DFT results

DFT (r2SCAN) gives 4H-SiC with an AlO0.6N0.6 overlayer (remark: a learned potential made the glass) an insulator density of 2.86 g/cm³ and an insulator's optical permittivity of 3.42.
DFT (PBEsol) predicts that a (11-20) slab of Y3CoNi2Al3 (P-62m) (without spin polarization) has a surface energy of 1.5 J/m2.
r2SCAN+rVV10 predicts that bilayer ZrI2 (remark: this method failed a lab check: normal stiffness) has a normal stiffness of 41.0 GPa/nm.
DFT (r2SCAN) predicts that a (111) slab of Mo5B6 (Cmmm) has a surface energy of 2.3 J/m2.
DFT (r2SCAN) gives MnTaN (P4/nmm) a density of 11.94 g/cm³, an energy above competing phases of 130 meV/atom, a cohesive energy of 6.10 eV/atom and a states at Fermi level of 0.47 per eV per atom.
DFT (r2SCAN) predicts that Pt3Ca in contact with SiO2 (remark: a learned potential made the glass) has an effective work function of 3.47 eV, a work function of the parted electrode of 2.74 eV and a unrelaxed work of separation of 1.23 J/m².
r2SCAN+rVV10 with HSE06 band edges gives the NbSe2/ML PtSe2 junction (remark: this method failed a lab check: a barrier's change between two contacts, against spectra) an electron barrier of 1.31 eV and a hole barrier of 0.434 eV.
DFT (r2SCAN) gives TaRu4Al3 (P4/mmm) a magnetic moment of 0.0 μB/atom.
r2SCAN+rVV10 with HSE06 band edges gives rhombohedral MgPSe3(0001) on top of tetragonal CuInSe2(101) a valence offset (film less substrate) of -1.09 eV and a conduction offset (film less substrate) of 1.17 eV.
r2SCAN+rVV10 predicts that a trigonal HfS2(0001)/hexagonal MoSe2(0001) stack has a work of separation of 0.275 J/m², a shortest distance across of 3.42 Å and an interface dipole of 0.0537 eV.
HSE06 with spin–orbit coupling gives In0.375Ga0.625As/In0.375Al0.625P on In0.375Ga0.625As(001) an electron barrier from the first layer into the second of 0.478 eV, a hole barrier from the first layer into the second of 0.613 eV, a calculated first layer's gap of 0.743 eV and a calculated second layer's gap of 1.83 eV.
r2SCAN+rVV10 with HSE06 band edges predicts that rhombohedral CuAlO2(01-12) on top of tetragonal AlInP2(100) [zincblende (110)] has a valence offset (film less substrate) of -0.539 eV and a conduction offset (film less substrate) of 0.771 eV.
r2SCAN+rVV10 with HSE06 band edges gives 1L-WSSe/1L-HfSeS an electron barrier from the lower sheet into the upper of 1.39 eV.
r2SCAN+rVV10 predicts that a cubic PrH2(111)/cubic Ge(100) stack, fit 4 has a shortest distance across of 2.78 Å and an interface dipole of -1.89 eV.
r2SCAN+rVV10 gives a hexagonal YSF(0001)/SnSe(100) [Pnma] stack a work of separation of 0.307 J/m², a shortest distance across of 2.92 Å and an interface dipole of 1.03 eV.
DFT (PBEsol) gives Sc2InSbTe2 (P-4m2) a density of 6.67 g/cm³, an energy above competing phases of 65 meV/atom and a states at Fermi level of 0.57 per eV per atom.
r2SCAN+rVV10 with HSE06 band edges predicts that NaCl-type NaI(100) on top of monoclinic Al2O3(100) has a valence offset (film less substrate) of 2.09 eV and a conduction offset (film less substrate) of -0.0778 eV.
r2SCAN+rVV10 gives Pm-3m BaMoO3(100) on P6/mmm ZrB2(0001), fit 3 a work of separation of 3.63 J/m², a shortest distance across of 2.23 Å and a contact potential of -1.54 eV.
r2SCAN+rVV10 predicts that a tetragonal SrMoO4(112)/rhombohedral RbHoO2(10-14) stack has a work of separation of 0.869 J/m², a shortest distance across of 2.51 Å and an interface dipole of 2.07 eV.
r2SCAN+rVV10 gives a rutile-type RuO2(100)/hexagonal Cr2AlC(0001) stack a work of separation of 4.70 J/m², a shortest distance across of 1.77 Å and a contact potential of 1.41 eV.
DFT (r2SCAN) gives TiRh4Al (P4/mmm) a density of 9.78 g/cm³, a cohesive energy of 5.79 eV/atom and a states at Fermi level of 0.595 per eV per atom.
r2SCAN+rVV10 with HSE06 band edges predicts that rhombohedral NaErS2(10-14) on top of tetragonal AlGaAs2(001) [zincblende (100)] (remark: 4f levels left out) has a valence offset (film less substrate) of -1.89 eV and a conduction offset (film less substrate) of -0.506 eV.
r2SCAN+rVV10 gives a rhombohedral KErS2(10-14)/monoclinic Te2O5(001) stack a work of separation of 0.640 J/m², a shortest distance across of 2.21 Å and an interface dipole of -0.584 eV.
r2SCAN+rVV10 predicts that a rhombohedral Al2O3(01-12)/orthorhombic AlInN2(010) [wurtzite (10-10)] stack has a work of separation of 1.39 J/m², a shortest distance across of 1.97 Å and an interface dipole of -0.186 eV.
HSE06 with spin–orbit coupling gives InAs/Al0.375Ga0.625As0.125Sb0.875 on InP(001) an electron barrier from the first layer into the second of 1.13 eV, a hole barrier from the first layer into the second of -0.469 eV, a calculated first layer's gap of 0.319 eV and a calculated second layer's gap of 0.982 eV.
r2SCAN+rVV10 predicts that a hexagonal Mg(10-11)/monoclinic Ga2O3(100) stack (remark: this method failed a lab check: work of separation) has a work of separation of 1.35 J/m².
r2SCAN+rVV10 gives a β-Ta2N(10-10)/rhombohedral Ga2O3(01-12) stack a shortest distance across of 2.03 Å and an interface dipole of 0.208 eV.
r2SCAN+rVV10 with HSE06 band edges gives monoclinic La2SiO5(010) on top of chalcopyrite AgInTe2(001) a valence offset (film less substrate) of -2.05 eV and a conduction offset (film less substrate) of 3.39 eV.
DFT (r2SCAN) gives the Te impurity in Cu a slope of the stacking-fault energy of -9.82 mJ/m² per at.%, a stacking-fault energy of the pure metal of 51.1 mJ/m² and a volume added per dissolved atom of 13.4 Å³.
r2SCAN+rVV10 with HSE06 band edges gives palmierite-type Ba3P2O8(0001) on top of rhombohedral Sr3P2O8(0001) a valence offset (film less substrate) of 0.106 eV and a conduction offset (film less substrate) of -0.370 eV.
r2SCAN+rVV10 with HSE06 band edges predicts that the body-centered cubic Mo(110)/α-CaF2(110) interface, fit 2 (remark: this method failed a lab check: a barrier's change between two metals on one substrate) has an electron barrier of 3.27 eV and a hole barrier of 6.22 eV.
r2SCAN+rVV10 with HSE06 band edges gives P4/mcc TaTe4(100) on P42/mnm SnO2(110) (remark: this method failed a lab check: a barrier's change between two metals on one substrate) an electron barrier of -0.333 eV and a hole barrier of 3.19 eV.